We ran r²SCAN on Pt4Zn3Ga in I4/mmm and found that its formation energy is -0.64 eV atom⁻¹. We ran r²SCAN on MgZrCu in I4mm and found that its ρλ along the worst axis is 12.8 ×10⁻¹⁶ Ω m² and its transport spin polarization is -5 %. We ran r²SCAN on Hf2CuN in Cmcm and found that its Bader volume averaged over Hf sites is 14.0 Å^3, its Bader volume averaged over Cu sites is 17.9 Å^3 and its Bader volume averaged over N sites is 11.6 Å^3. When Br5 Hg2 I4 Tl5 in I4/mcm is calculated with r2SCAN+rVV10 shifted to the HSE06 gap, the optical absorption edge at 1 μm⁻¹ (direct transitions only) is 2.93 eV, the calculated absorption edge offset above Eg is 0.13 eV, the optical absorption edge at 10 μm⁻¹ (direct transitions only) is 3.05 eV, the α at 589 nm (direct transitions only) is 0.00 per μm and the ideal solar cell efficiency for a 0.5 μm thick absorber with direct absorption only is 5.3 %. We ran r²SCAN on La3RhPt8 in R-3m and found that its imaginary part of the interband dielectric function at 3 eV is 16 and its imaginary part of the interband dielectric function at 5 eV is 8.2. We ran r2SCAN+rVV10 on Ba2 Pt1 in P-3m1 and found that its imaginary part of the interband dielectric function at 0.5 eV is 29, its imaginary part of the interband dielectric function at 0.75 eV is 21, its imaginary part of the interband dielectric function at 1 eV is 15, its imaginary part of the interband dielectric function at 1.25 eV is 15, its imaginary part of the interband dielectric function at 1.5 eV is 11 and its imaginary part of the interband dielectric function at 2 eV is 6.9. When Br2 Sr1 in Pnma is calculated with r2SCAN+rVV10 shifted to the HSE06 gap, the optical absorption edge at 1 μm⁻¹ (direct transitions only) is 5.87 eV, the calculated absorption edge offset above Eg is 0.18 eV, the optical absorption edge at 10 μm⁻¹ (direct transitions only) is 6.33 eV, the α at 589 nm (direct transitions only) is 0.00 per μm and the ideal solar cell efficiency for a 0.5 μm thick absorber with direct absorption only is 0.0 %. We ran r²SCAN on Cu1 Ir2 La2 in C2/c and found that its reflectivity (450 nm) is 51 %, its reflectivity (550 nm) is 52 %, its reflectivity (633 nm) is 53 % and its reflectivity (650 nm) is 53 %.